We ran r2SCAN on Sc₈HfN₆ (space group R3̄, #148) and found that its magnetization M is 0.00 μ_B/atom. We ran r2SCAN on LaPtAu₂ (space group C2/c, #15) and found that its magnetization M is 0.00 μ_B/atom. When PbTi₃O₇ (space group P2₁/m, #11) is calculated with r2SCANh, the magnetization M is 0.00 μ_B/atom. We ran r2SCAN+U on NaGdCu₆O₈ (space group Pm3̄, #200) and found that its magnetization M is 0.00 μ_B/atom. We ran r2SCAN+U on Ni3WO6 (space group R-3) and found that its magnetization M is 0.00 μ_B/atom. When SrCdGa (space group C2/m) is calculated with r2SCAN, the magnetization M is 0.00 μ_B/atom. We ran HSE06 on SmAlO₃ (space group Pnma, #62) (remark: 4f moments left out) and found that its magnetization M is 0.00 μ_B/atom. We ran r2SCANh on SrZnB₂O₅ (space group C2, #5) and found that its magnetization M is 0.00 μ_B/atom. When ZrNi₅B₂ (space group Amm2, #38) is calculated with r2SCAN, the magnetization M is 0.00 μ_B/atom. When Bi₂Ge₂O₇ (space group C2/m, #12) is calculated with HSE06, the magnetization M is 0.00 μ_B/atom. When K₂Zn₃SnP₄ (space group Cm, #8) is calculated with r2SCAN+rVV10, the magnetization M is 0.00 μ_B/atom. We ran r2SCAN on B11 ZrAg and found that its magnetization M is 0.00 μ_B/atom. We ran r2SCAN on SrCu₄Si (space group P6̄m2, #187) and found that its magnetization M is 0.00 μ_B/atom. We ran HSE06 on Mg₂Sn₂As₃P (space group C2, #5) and found that its magnetization M is 0.00 μ_B/atom. When La3Bi2Se (space group P-3m1) is calculated with r2SCAN+rVV10, the magnetization M is 0.00 μ_B/atom. When Cs2CuCrS4 (space group Fddd) is calculated with r2SCAN (remark: the magnetic order is undecided), the magnetization M is 0.12 μ_B/atom. We ran r2SCAN on Mn₄RuAl₅ (space group Pmmm, #47) and found that its magnetization M is 0.00 μ_B/atom. We ran HSEsol on CuPt-ordered GaAlAs2 (space group R3m) and found that its magnetization M is 0.00 μ_B/atom. We ran r2SCAN on Y₅Pd₂Al₃ (space group Cmcm, #63) and found that its magnetization M is 0.00 μ_B/atom. We ran r2SCAN on LuIn₂Sn (space group P4/mmm, #123) and found that its magnetization M is 0.00 μ_B/atom. When LaRhGa₄ (space group Cmcm, #63) is calculated with r2SCAN+rVV10, the magnetization M is 0.00 μ_B/atom. We ran r2SCAN on Sr₂Pb₃O₈ (space group C2/m, #12) and found that its magnetization M is 0.00 μ_B/atom. When YHfN2 (space group R-3m) is calculated with r2SCAN, the magnetization M is 0.00 μ_B/atom. When Mg2Ni2Ge (space group Immm) is calculated with r2SCAN, the magnetization M is 0.00 μ_B/atom. When Ho₂MgTiO₆ (space group P2₁/c, #14) is calculated with r2SCAN (remark: 4f moments left out), the magnetization M is 0.00 μ_B/atom. We ran r2SCAN on Be4WO7 (space group F-43m) and found that its magnetization M is 0.00 μ_B/atom. When La₂Sc₂Si₂O (space group I4/mmm, #139) is calculated with PBEsol, the magnetization M is 0.17 μ_B/atom. We ran HSE06 on Pb₅TeO₈ (space group P2₁/c, #14) and found that its magnetization M is 0.00 μ_B/atom. We ran r2SCAN on RuAl₃ (space group P4₂/mnm, #136) and found that its magnetization M is 0.00 μ_B/atom. We ran r2SCAN on Cu2SiTe3 (space group Imm2) and found that its magnetization M is 0.00 μ_B/atom. We ran r2SCAN on CaPdAl₃ (space group I4mm, #107) and found that its magnetization M is 0.00 μ_B/atom. We ran r2SCANh on BaSrO2 (space group R-3m) and found that its magnetization M is 0.00 μ_B/atom.